hydroxylated β-Ga2O3(010), with 5.8 terminal OH and 5.8 bridging OH per nm², band of the O-H stretch of hydrogen-bonded OH bonded to Ga (2 modes per cell), 1.4 nm² cell / r2SCAN+rVV10 (remark: such values missed their lab check in r2SCAN+rVV10; noisy force constants) / harmonic wavenumber of the band's lowest mode: 3555 cm-1 / harmonic wavenumber of the band's highest mode: 3561 cm-1